First-principles data

Task: estimate the HSE06 ΔSCF on r2SCAN+rVV10 geometries result for a Si atom (in C8H11O2Si; bonded to 2 O and C, and to O of the surface) of the adsorbed product of the step O-H* + SiPh(OMe)3 → O-SiPh(OMe)2* + MeOH on non-crystalline SiO2 carrying 4.1 OH per nm² of surface (coverage 0.69 per nm²) (remark: its lab check passed, but had no case like this; one small patch, and a learned potential made the glass; the surface is metastable, as it has a lower form; the product may have lower forms).
Answer: Si 2p3/2 binding energy (referenced to the vacuum level of the adsorbate-free surface, calibrated to one measured line) 107.85 eV and silicon 2p3/2 core-electron binding energy shift (ΔCEBE) from the same level in the substrate -1.06 eV

Task: estimate the r2SCAN ΔSCF on r2SCAN+rVV10 geometries result for a surface Si atom (bonded to H and 2 Si, and to F of the adsorbate; 1.5 Å below the adsorbate-free surface's top heavy atom) beside reacted F2 (split into 2 × F (on Si)) on Si(100)-(2×1) with every dimer capped by one OH and one H, the OH groups aligned on one side of the row (coverage 0.85 per nm²) (remark: other products may be lower).
Answer: Si 2p3/2 binding energy (referenced to the vacuum level of the adsorbate-free surface, calibrated to one measured line) 104.90 eV, silicon 2p3/2 core-electron binding energy shift (ΔCEBE) from the same level in the substrate 1.33 eV, Si 2p3/2 core-level shift excluding final-state screening, relative to the same line of the substrate 0.66 eV and ΔBE_final(Si 2p3/2) vs. substrate peak 0.67 eV

Task: estimate the HSE06 ΔSCF on r2SCAN+rVV10 geometries result for a Si atom (in C4H12NSi; bonded to 2 H and N, and to N of the surface) of the adsorbed product of the step N-H* + SiH2(NHtBu)2 → N-SiH2(NHtBu)* + tBuNH2 on (0001) surface of β-Si3N4 with NH2 and NH coverages of 6.0 and 6.0 nm⁻² (coverage 0.67 per nm²) (remark: its lab check passed, but had no case like this; the product may have lower forms).
Answer: Si 2p3/2 binding energy (referenced to the vacuum level of the adsorbate-free surface, calibrated to one measured line) 105.15 eV and silicon 2p3/2 core-electron binding energy shift (ΔCEBE) from the same level in the substrate 0.47 eV

Task: estimate the PBEsol ΔSCF on r2SCAN+rVV10 geometries result for a Si atom (in SiH; bonded to H, and to 2 Ru of the surface; one of 2 alike) of reacted Si2H6 (split into 2 × SiH (on Ru) and 4 × H (on Ru)) on bare RuAl (110) substrate (coverage 1.00 per nm²) (remark: its lab check passed, but had no case like this; other products may be lower).
Answer: silicon 2p3/2 electron binding energy below the Fermi level after calibration against a single experimental peak 99.30 eV

Task: estimate the PBEsol ΔSCF on r2SCAN+rVV10 geometries result for a surface Si atom (bonded to 3 Co and 2 Si, and to O of the adsorbate; level with the adsorbate-free surface's top heavy atom) beside reacted SOCl2 (split into OS (on Co and Si) and 2 × Cl (on Co and Si)) on Si-terminated bare CoSi2(111) surface (outermost trilayer Si-Co-Si) (coverage 0.91 per nm²) (remark: its lab check passed, but had no case like this; other products may be lower).
Answer: silicon 2p3/2 electron binding energy below the Fermi level after calibration against a single experimental peak 99.91 eV and silicon 2p3/2 core-electron binding energy shift (ΔCEBE) from the same level in the substrate 0.34 eV

Task: estimate the HSE06 ΔSCF on r2SCAN+rVV10 geometries result for a surface Si atom (bonded to 2 Si and Ge, and to N of the adsorbate; 0.6 Å below the adsorbate-free surface's top heavy atom) beside reacted SiMe2(NMe2)2 (split into C4H12NSi (on Ge and Si) and C2H6N (on Si)) on clean, dimerized Si0.5Ge0.5(100) with p(2x2) dimer buckling (coverage 0.82 per nm²) (remark: its lab check passed, but had no case like this; one random arrangement of the alloy; other products may be lower).
Answer: Si 2p3/2 binding energy (referenced to the vacuum level of the adsorbate-free surface, calibrated to one measured line) 104.80 eV and silicon 2p3/2 core-electron binding energy shift (ΔCEBE) from the same level in the substrate 0.58 eV

Task: estimate the r2SCAN ΔSCF on r2SCAN+rVV10 geometries result for a Si atom (in C2H6ClSi; bonded to 2 C and Cl, and to Ni of the surface) of reacted SiMe2Cl2 (split into C2H6ClSi (on Al and Ni) and Cl (on Al and Ni)) on bare NiAl (110) substrate (coverage 1.08 per nm²) (remark: its lab check passed, but had no case like this; other products may be lower).
Answer: silicon 2p3/2 electron binding energy below the Fermi level after calibration against a single experimental peak 100.29 eV

Task: estimate the HSE06 ΔSCF on r2SCAN+rVV10 geometries result for a Si atom (bonded to 3 Cl and Si, and to O of the surface) of intact adsorbed Si2Cl6 on bare MgO (100) substrate (coverage 0.71 per nm²) (remark: its lab check passed, but had no case like this; a bond of the surface opens).
Answer: Si 2p3/2 binding energy (referenced to the vacuum level of the adsorbate-free surface, calibrated to one measured line) 107.24 eV

Task: estimate the r2SCAN ΔSCF on r2SCAN+rVV10 geometries result for a surface Si atom (bonded to 4 Ni, and to C of the adsorbate; level with the adsorbate-free surface's top heavy atom) beside reacted CF3 (split into CF2 (on Si) and F (on Si)) on bare NiSi(010), in the setting Pnma, whose b is the shortest axis (coverage 0.89 per nm²) (remark: its lab check passed, but had no case like this; the thin slab distorts; the surface is metastable, as it has a lower form; other products may be lower).
Answer: silicon 2p3/2 electron binding energy below the Fermi level after calibration against a single experimental peak 99.10 eV, silicon 2p3/2 core-electron binding energy shift (ΔCEBE) from the same level in the substrate -0.47 eV, Si 2p3/2 core-level shift excluding final-state screening, relative to the same line of the substrate -0.40 eV and ΔBE_final(Si 2p3/2) vs. substrate peak -0.07 eV

Q: What does PBEsol ΔSCF on r2SCAN+rVV10 geometries give for a Si atom (in C3H9Si; bonded to 3 C, and to O of the surface) of the adsorbed product of the step O-H* + SiMe3(NMe2) → O-SiMe3* + HNMe2 on non-crystalline Al2O3 carrying 7.2 OH per nm² of surface (coverage 0.90 per nm²) (remark: its lab check passed, but had no case like this; one small patch, and a learned potential made the glass; the surface is metastable, as it has a lower form; the product may have lower forms)?
A: The Si 2p3/2 binding energy (referenced to the vacuum level of the adsorbate-free surface, calibrated to one measured line) is 105.15 eV.

Q: What does PBEsol ΔSCF on r2SCAN+rVV10 geometries give for a Si atom (in Cl2Si; bonded to 2 Cl, and to 3 Ir of the surface) of reacted SiH2Cl2 (split into Cl2Si (on Ir) and 2 × H (on Ir)) on bare Ir(111) surface (coverage 0.98 per nm²) (remark: its lab check passed, but had no case like this; other products may be lower)?
A: The silicon 2p3/2 electron binding energy below the Fermi level after calibration against a single experimental peak is 100.69 eV.

Q: What does r2SCAN ΔSCF on r2SCAN+rVV10 geometries give for a surface Si atom (bonded to 4 Ti and 2 Si, and to Mg of the adsorbate; level with the adsorbate-free surface's top heavy atom; one of 2 alike) beside intact adsorbed MgCp2 on clean C54 TiSi2(001) surface (coverage 0.64 per nm²) (remark: its lab check passed, but had no case like this; the thin slab distorts; the surface is metastable, as it has a lower form; partly dissociated, with a bond stretched by over 18%)?
A: The silicon 2p3/2 electron binding energy below the Fermi level after calibration against a single experimental peak is 99.08 eV, the silicon 2p3/2 core-electron binding energy shift (ΔCEBE) from the same level in the substrate is 0.10 eV, the Si 2p3/2 core-level shift excluding final-state screening, relative to the same line of the substrate is 0.32 eV and the ΔBE_final(Si 2p3/2) vs. substrate peak is -0.22 eV.

Q: What does PBEsol ΔSCF on r2SCAN+rVV10 geometries give for a Si atom (in Cl2HSi; bonded to H and 2 Cl, and to O of the surface) of reacted SiHCl3 (split into Cl2HSi (on O) and Cl (on Ga)) on non-crystalline InGaZnO4 carrying 6.9 OH per nm² of surface (coverage 0.86 per nm²) (remark: its lab check passed, but had no case like this; one small patch, and a learned potential made the glass; the surface is metastable, as it has a lower form; other products may be lower)?
A: The Si 2p3/2 binding energy (referenced to the vacuum level of the adsorbate-free surface, calibrated to one measured line) is 107.68 eV.

Task: estimate the r2SCAN ΔSCF on r2SCAN+rVV10 geometries result for a Si atom (bonded to 4 C) of intact adsorbed SiMe4 on bare Rh(111) surface (coverage 1.01 per nm²) (remark: its lab check passed, but had no case like this; the hole is probably overscreened in this small cell).
Answer: silicon 2p3/2 electron binding energy below the Fermi level after calibration against a single experimental peak 99.92 eV

Task: estimate the r2SCAN ΔSCF on r2SCAN+rVV10 geometries result for a Si atom (in F3Si; bonded to 3 F, and to Mo of the surface) of reacted SiF4 (split into F3Si (on Mo) and F (on Mo)) on bare Mo(110) surface (coverage 0.89 per nm²) (remark: its lab check passed, but had no case like this; other products may be lower).
Answer: silicon 2p3/2 electron binding energy below the Fermi level after calibration against a single experimental peak 101.82 eV

Task: estimate the HSE06 ΔSCF on r2SCAN+rVV10 geometries result for a Si atom (in Cl5Si2; bonded to 3 Cl and Si) of reacted Si2Cl6 (split into Cl5H2NSi2 (with NH2 from the slab, with no bond to the surface) and Cl (on Al)) on NH2/NH3-terminated AlN(0001) (3:1, one adsorbate on each top Al atom) (coverage 1.00 per nm²) (remark: its lab check passed, but had no case like this; the slab has an unscreened polarization field; the slab's own field lowers the top's lines by roughly 0.55 eV against the substrate's; other products may be lower).
Answer: Si 2p3/2 binding energy (referenced to the vacuum level of the adsorbate-free surface, calibrated to one measured line) 107.45 eV

Q: What does r2SCAN ΔSCF on r2SCAN+rVV10 geometries give for a Si atom (bonded to N and 3 C; one of 2 alike) of gaseous (bis(trimethylsilyl)amido)diethylindium (InEt2(hmds)) (isolated molecule) (remark: its lab check passed, but lacked some of these elements)?
A: The vacuum-referenced Si 2p3/2 core-level binding energy calibrated against one experimental peak is 105.45 eV, the ΔBE(Si 2p3/2) vs. gas-phase SiH4 (reference Si bonded to 4 H) is -1.65 eV, the Si 2p3/2 initial-state shift vs. Si bound to 4 H in SiH4(g) is -0.77 eV and the screening term in ΔE_B(Si 2p3/2) relative to Si bound to 4 H in SiH4(g) is -0.88 eV.

Task: estimate the r2SCAN ΔSCF on r2SCAN+rVV10 geometries result for a Si atom (bonded to 3 H and N) of gaseous (diethylamino)silane (SiH3(NEt2)) (isolated molecule).
Answer: vacuum-referenced Si 2p3/2 core-level binding energy calibrated against one experimental peak 106.55 eV, ΔBE(Si 2p3/2) vs. gas-phase SiH4 (reference Si bonded to 4 H) -0.55 eV, Si 2p3/2 initial-state shift vs. Si bound to 4 H in SiH4(g) -0.17 eV and screening term in ΔE_B(Si 2p3/2) relative to Si bound to 4 H in SiH4(g) -0.38 eV